Calculations on triclinic AuGd3O6 [P-1, #2] with DFT (r2SCAN) yield an elastic shear modulus of 61.8 GPa, an elastic modulus of 162 GPa, a transverse contraction ratio of 0.31, a density of 9.01 g/cc, a bulk modulus under hydrostatic loading of 141 GPa and a Ranganathan–Ostoja-Starzewski anisotropy index of 0.69. With DFT (r2SCAN), we obtain for tetragonal Pd5HfMg4 [P4/mmm, #123] an elastic shear modulus of 26.1 GPa, an elastic modulus of 71.2 GPa, a transverse contraction ratio of 0.37, a density of 8.21 g/cc, a bulk modulus under hydrostatic loading of 77.7 GPa and a Ranganathan–Ostoja-Starzewski anisotropy index of 8.2.